DFT results

DFT-r2SCAN gives scheelite LuVO4 ((110) biaxial strain, ε = -1%) a lattice constant c of 10.88 angstrom, a ρ_calc of 7.168 g/cm³, a nearest-neighbor distance averaged over all atoms of 1.816 angstrom, a shortest bond length from V to its first coordination sphere of 1.717 angstrom, a maximum first-shell V–neighbour separation r_max of 1.728 angstrom and an ε_⊥ (normal to the (110) plane) of 0.969 %. In the lab, LuVO4 (zircon-type, I41/amd) shows a density of 6.266 g/cm³ (single crystal, 296 K, X-ray density, single-crystal X-ray diffraction). DFT-PBEsol gives Ga4NP2Sb (R3m) an E_f of -0.11 eV/atom. LAK gives K2ThPbSeS3 (Pm) a computed VBM–CBM gap of 2.42 eV. DFT-PBEsol gives the cobalt niobium oxide Co3Nb2O8 (P-1) a spin polarization near the Fermi level of -93.01 %, a Voigt–Reuss–Hill shear modulus of 59.21 GPa, a Young's modulus E in the Hill approximation of 160.0 GPa, a highest spin magnetic moment among all atomic sites of 2.519 Bohr magnetons, a Poisson's ratio (Hill) of 0.351 and a speed of sound (longitudinal, polycrystalline) of 6.609 km/s. DFT-HSE06 gives intermetallic WMo (P21/m) a DOS near E_F (about ±0.2 eV) of 0.396 states/eV per atom and a ⟨v_F⟩ of 8.322 10⁵ m/s. r²SCAN+D3(BJ)-ATM gives Rb4K4Se3S (Pm) an average volume per atom of 34.4 Å³/atom. MACE-MPA-0 (machine-learned potential) gives the strontium hafnium zirconium oxide Sr2HfZr2O8 (C2/m) a polycrystalline transverse sound velocity of 2.640 km/s and a Debye temperature from elastic constants of 351.7 K. DFT-HSE06 gives the indium aluminum antimonide InAl3Sb4 (P3m1) (under biaxial strain of +3% in the (11-20) plane, other dimensions fixed) a computed min. direct gap of 0.906 eV, a strain-induced change in total energy of 20.82 meV/atom and a direction-averaged in-plane stress σ_ip (positive for tension) of 3.398 GPa. DFT-r2SCAN gives TaH (Cccm) a bulk modulus K of 216 GPa. r²SCAN+D3(BJ) gives the tantalum selenide Ta2Se (P4/nmm) (-1.6% uniaxial strain parallel to [110]) a mean lateral strain ε_lat of 0.485 %. DFT-r2SCAN predicts that intermetallic V2Ru3Zn (P4/mmm) (-0.8% uniaxial strain parallel to [001]) has an average volume per atom of 13.3 Å³/atom. DFT-PBEsol predicts that AlGaF6 (R-3) has a lowest zone-center optical phonon frequency (negative if imaginary) of 119.6 cm^-1, a mean electronic dielectric constant ε_∞ of 2.163, a directionally averaged long-wavelength refractive index of 1.471 and a refractive index difference n_e − n_o of 0.004.